Simulation summary

When the surface reaction CCCC_ads → CCC_ads + C_ads over Mo(110) is calculated with optB88-vdW//rev-vdW-DF2 (remark: not checked against measurements), the reaction energy at infinite separation of the adsorbed species is -0.02 eV.
When the reaction Si-C + H2 → Si-H + H-C of one molecule with one Si-C bond in CH2-bridged OSG (SiCOH) with CH2 at 25% of the bridging sites (modeled as Si32C16O48H32) (at one 1.87 Å bond picked as typical, with the attacked Si bonded to 1 O and 3 C, and the leaving C to 2 H and 2 Si at angles of 109°, 110° and 116° to the bond) is calculated with rev-vdW-DF2 on r2SCAN+rVV10 geometries (remark: the same calculation in r2SCAN+rVV10 missed its lab check on reaction energies; the glass is a bond-switching model), the overall reaction energy from the free gas molecule and guest-free glass to the product (negative if downhill) is 0.34 eV.
When the elementary step CH3CHC(O)CHCHCHCH* + O* → CH2CHC(O)CHCHCHCH* + OH* on Ni(111) is calculated with rev-vdW-DF2 (remark: not checked against measurements; close to its periodic image, so may depend on the cell's size), the reaction energy at infinite separation of the adsorbed species is -0.04 eV.
When the reaction Co(CH3CH(CH2)NC(CH3)NCH(CH3)CH3)(iPr-amd)* → Co(iPr-amd)* + CH3CH(CH2)NC(CH3)NCH(CH3)CH3* on Al/Co-terminated CoAl(110) (iPr-amd: N,N'-diisopropylacetamidinate) is calculated with rev-vdW-DF2 (remark: this method puts whole depositions too far uphill; the program warned about an electronic state), the reaction energy at infinite separation of the adsorbed species is -0.95 eV.
We ran RPBE//rev-vdW-DF2 on loss of one I atom from adsorbed AlHI2 to the surface, forming AlHI* and I*, on Al-terminated CuAl2(001) (θ phase) (remark: this method puts whole depositions too far uphill) and found that its reaction energy at infinite separation of the adsorbed species is 0.08 eV.
We ran r2SCAN+rVV10//rev-vdW-DF2 on the elementary step SiH3Cl* → SiH3* + Cl* on the Si-terminated (111) surface of CoSi2 at a preadsorbed Si coverage of 16.1 nm⁻² (1.12 nm² cell) (remark: not checked against measurements) and found that its reaction energy at infinite separation of the adsorbed species is -1.15 eV.
When the elementary step CH2C(CH2)CHO* + O* → CH2C(CH2)CO* + OH* on Ru(10-11) is calculated with RPBE//rev-vdW-DF2 (remark: not checked against measurements), the reaction energy at infinite separation of the adsorbed species is 0.45 eV.
We ran optB88-vdW//rev-vdW-DF2 on the surface dissociation step Ti(NH)I* + * → TiNI* + H* on N/Ti-terminated TiN(100) (remark: this method puts whole depositions too far uphill) and found that its reaction energy at infinite separation of the adsorbed species is 0.83 eV.
We ran PBE0-D3(BJ) on r2SCAN+rVV10 geometries on the reaction Si-H + HCl → Si-Cl + H2 of one molecule with one Si-H bond in non-crystalline SiC hydrogenated to 42 at.% H (cell formula Si40C44H60) (lowest found in a search over such bonds) (remark: the same calculation in r2SCAN+rVV10 missed its lab check on reaction energies; the glass is a bond-switching model) and found that its net reaction energy (zero at infinitely separated molecule and glass, byproduct evolved as free gas, exothermic negative) is -1.07 eV.
When Mo(NH3)Br* → Mo(NH2)Br* + H* on the Mo/N-terminated β-Mo2N(001) surface is calculated with rev-vdW-DF2 (remark: this method puts whole depositions too far uphill; the program warned about an electronic state), the reaction energy at infinite separation of the adsorbed species is -0.97 eV.
When the reaction W((CH3)3CN)2(N(CH3)2)2* → W(CH3C(CH2)(CH3)N)((CH3)3CN)(N(CH3)2)2* + H* on W(110) is calculated with optB88-vdW//rev-vdW-DF2 (remark: this method puts whole depositions too far uphill), the reaction energy at infinite separation of the adsorbed species is -0.56 eV.
We ran optB88-vdW//rev-vdW-DF2 on the surface reaction N(CH3)3_ads → CH3N(CH2)CH3_ads + H_ads on single-crystal Co(0001) (remark: not checked against measurements) and found that its reaction energy at infinite separation of the adsorbed species is 0.03 eV.
When CHCHC* → CHC* + CH* on Si-terminated IrSi(011) (lattice parameters b < a < c) is calculated with optB88-vdW//rev-vdW-DF2 (remark: not checked against measurements), the reaction energy at infinite separation of the adsorbed species is 1.40 eV.
We ran optB88-vdW//rev-vdW-DF2 on the surface dissociation step SiCl3F* + * → SiCl2F* + Cl* on Ni/Si-terminated NiSi(111) (remark: not checked against measurements) and found that its reaction energy at infinite separation of the adsorbed species is -1.42 eV.
When the etch step *HfF4 + *O + HF(g) + HF(g) → *HfF4-F + *O-H + HF(g) (HF splitting its H-F bond over HfF4 and O, with a second HF as the proton's relay) on amorphous HfO2 surface with an F coverage of 6.7 nm⁻² (at a site where one Hf atom starts bonded to O at 1.96, O at 2.03, O at 2.03, F at 2.16, F at 2.18, F at 2.25, F at 2.43 Å, 1.19 nm² cell) is calculated with HSE06-D3(BJ)//r2SCAN+rVV10 (remark: not checked against measurements; one patch of a glass that a learned potential made; one site of one small amorphous model; other bonds change too; the product isn't quite the equation's; the surface is metastable, as it has a lower form), the reaction energy ΔE = E(separated products) − E(separated reactants) is -1.18 eV, the reaction energy before product desorption, relative to the separated reactants is -1.56 eV and the desorption energy of the volatile product is 0.38 eV.
When the surface reaction CH3CH2CH2CH3_ads → CH3CH2CH2CH2_ads + H_ads on single-crystal Rh(211) is calculated with rev-vdW-DF2 (remark: not checked against measurements), the reaction energy at infinite separation of the adsorbed species is -0.22 eV.